Simulation summary

r2SCAN+rVV10 with HSE06 band edges run on MoSeTe on InSe (remark: this method failed a lab check: barrier for holes) finished: hole barrier from the lower sheet into the upper = -1.42 eV